DFT results

Q: What does PET-OMat-S (machine-learned potential) give for Ag2InSnSb2 in R3m, rhombohedral (remark: without LO-TO splitting)?
A: The highest optical phonon frequency at Γ is 117 1/cm.

Q: What does r²SCAN give for TaMo2N3 in Amm2, orthorhombic?
A: The electronic density of states near the Fermi level (within about 0.2 eV) is 0.500 states/eV per atom, the Drude plasma energy ħω_p averaged over directions is 5.277 eV and the product of resistivity and electron mean free path, averaged over directions is 8.731 10⁻¹⁶ Ω m².